According to r²SCAN+rVV10, Cs2AuN3 [P4/mbm] has a formation energy per atom of -0.27 eV per atom. According to r²SCAN, Li2PtSi2 [R-3m] has a formation energy per atom of -0.54 eV per atom. According to r²SCAN, NaC4N3 [P6322] has a formation energy per atom of 0.17 eV per atom. According to r²SCAN, sodium vanadium trioxide (NaVO₃) [R3̄, rhombohedral] has an ω_max(Γ) without LO-TO splitting of 850 cm^-1, a Raman shift of the strongest line from 120 to 400 cm⁻¹ of 276 cm^-1, a Raman scattering efficiency of the strongest peak in the 120–400 cm⁻¹ range of 459.0 10⁻⁹ per cm and steradian, a total Raman dS/dΩ (non-LO modes, 120–400 cm⁻¹) of 1073.3 10⁻⁹ per cm and steradian and an area of the dominant Raman band in the 120–400 cm⁻¹ window normalised to the whole-spectrum area of 14 %. According to rev-vdW-DF2, CaBiBr₂ [P3̄m1, trigonal] has a magnetic moment of 0.00 μ_B/atom. At the phonons alone in r²SCAN, at 300 K level, MgRh₂Ge [Fm3̄m, cubic] shows an electron λ_mfp (300 K, r2SCAN) of 25.6 nm. According to r²SCAN, InGeP [P3m1] has a magnetic moment of 0.00 μ_B/atom. At the r²SCAN level, Li₅S₂Cl [R3m, rhombohedral] shows a theoretical minimum direct band gap of 4.34 eV. At the r²SCAN with independent particles and HSE06's gap, at long wavelengths level, Li₂CuAlAs₂ [P4̄m2, tetragonal] (gap: HSE06, wavelength: 589, thickness: 500) shows a n(0) (IPA) of 3.16 and an independent-particle birefringence Δn in the long-wavelength limit of 0.031. At the r²SCAN level, KBeB3N4 [P1] shows a D_calc of 1.86 g cm⁻³, a decomposition energy (negative if stable) of -4 meV atom⁻¹ and an atomization energy per atom of 5.95 eV per atom. At the r²SCAN+rVV10 level, dilithium tetrafluoroberyllate (Li₂BeF₄) [Pnma, orthorhombic] shows a magnetic moment of 0.00 μ_B/atom. At the r²SCAN level, AgTeS [P2₁3, cubic] shows a magnetic moment of 0.00 μ_B/atom.